Simulation summary

GaLa in Pm-3m, #221; r²SCAN; La 5d orbital occupancy per atom: 2.2; mean energy of the filled lanthanum 5d states measured from the Fermi level: -1.90 eV; La 4f orbital occupancy per atom: 0.2; mean energy of the filled lanthanum 4f states measured from the Fermi level: -0.98 eV; Ga 4s orbital occupancy per atom: 1.2; mean energy of the filled gallium 4s states measured from the Fermi level: -5.84 eV
SrIn3 in P63/mmc; r²SCAN; In 5s orbital occupancy per atom: 1.3; mean energy of the filled indium 5s states measured from the Fermi level: -4.85 eV; In 5p orbital occupancy per atom: 2.1; mean energy of the filled indium 5p states measured from the Fermi level: -2.47 eV